Formula; Space group; Theory; Result
tetragonal SnRbCsCl4; I4mm, No. 107; r2SCAN+rVV10; "Bader partial charge averaged over Cs sites 0.88 e; Bader partial charge averaged over Rb sites 0.89 e; Bader partial charge averaged over Sn sites 1.32 e; Bader partial charge averaged over Cl sites -0.77 e"
Ta3Al2N; P4132; DFT-r2SCAN; "Bader partial charge averaged over Ta sites 0.48 e; Bader partial charge averaged over Al sites 0.19 e; Bader partial charge averaged over N sites -1.80 e"
orthorhombic AlPd6Fe2; Fmmm, No. 69; DFT-r2SCAN; "Bader partial charge averaged over Fe sites 0.78 e; Bader partial charge averaged over Pd sites -0.59 e; Bader partial charge averaged over Al sites 1.96 e"
Ca2PtO4; Pbca; DFT-r2SCAN; "Bader partial charge averaged over Ca sites 1.58 e; Bader partial charge averaged over Pt sites 1.54 e; Bader partial charge averaged over O sites -1.17 e"